Calculated properties

crystal & symmetry & system & method & remark & axial hyperfine parameter b of ⁹¹Zr (defined by A∥ = a + 2b) [MHz] \\
\hline
HZO & Pc, no. 7 & W_Hf-Y_Hf, polar orthorhombic phase, Hf and Zr in alternate (001) planes, charge -1, spin 1, about C1 symmetry, nucleus: Zr with 7 O at 2.04 to 2.31 Å, 3.43 Å from the atom with the most spin & r2SCAN on HSE06 geometries & hardly checked against measurements for such a metal; the isotropic part lacks core polarization; in a test radical the isotropic part was over 25% off the all-electron value & -0.42 \\
monoclinic ZrO2 & P21/c & N on O's site next to Y on Zr's site, charge +3, spin 1/2, on the O site with 3 Zr at a mean 2.09 Å, about C1 symmetry, nucleus: Zr with 6 O at 2.07 to 2.20 Å and 1 N at 2.42 Å, 2.42 Å from the atom with the most spin & HSE06 & the isotropic part lacks core polarization & 0.68 \\
ZrSiO4 & I41/amd & vacancy of Zr, charge -1, spin 1/2, about C1 symmetry, nucleus: Zr with 8 O at 2.11 to 2.29 Å, 4.22 Å from the atom with the most spin & r2SCAN on HSE06 geometries & this charge is never the stable one; the state is in doubt; the isotropic part lacks core polarization; in a test radical the isotropic part was over 25% off the all-electron value & -0.17 \\